Simulation summary

Formula, Space group, Case, Method, Calculated band gap [eV]
Mg2OSe, I-42d, -, HSE06, 2.7
SiTe4Zn2, I-42m, -, HSE06, 2.0
SbSc, Pm-3m, -, HSE06, 0.0
Co2O8SrV2, I4_1/acd, -, r2SCAN+U, 2.8
Br6CrTi, P-31c, -, r2SCAN+rVV10, 0.6
CdMgTe2, P3m1, -, HSE06, 2.2
YZn3P3, P63/mmc, -, DD-RSH-CAM with spin-orbit coupling, 0.7
Cd3S2Se, Fdd2, -, G0W0 with spin-orbit coupling, 2.0
CaGa2P2, P63/mmc, -, DD-RSH-CAM with spin-orbit coupling, 0.8
GeMg15S8Se8, Fmm2, -, r2SCANh, 2.5
ZnNiC8O8N12H20Cl4, P-1, no spin, HSE06+D3, 3.7
CuLaSe2, P2_1/c, -, HSE06, 1.7